r2SCAN+rVV10 predicts that a TiIr3(111)/MgPSe3(0001) stack has a closest atomic contact across the interface of 2.27 Å and an interfacial dipole of -0.00400 eV.
r2SCAN+rVV10 predicts that Sr-terminated SrZrO3(101) with a Mo(110) overlayer (remark: this method failed a lab check: a work of adhesion's change between two substrates) has an interface separation energy of 1.09 J m⁻², a work of adhesion (capped at twice the metal surface energy) of 1.09 J m⁻² and a Young's contact angle of 133 °.
r2SCAN+rVV10 gives a δ-NbN(100)/TiN(100) stack a work of separation per unit area of 3.04 J m⁻², a closest atomic contact across the interface of 2.13 Å and an interfacial contact potential of 0.438 eV.
r2SCAN+rVV10 gives a NbO2(100)/SnO2(101) stack a work of separation per unit area of 1.86 J m⁻², a closest atomic contact across the interface of 1.80 Å and an interfacial dipole of -1.41 eV.